Calculated properties

HSE06 run on Cu3InO2 [Cmce, orthorhombic], (110) face, thickness t = 6.9 Å finished: ionization energy = 5.0 eV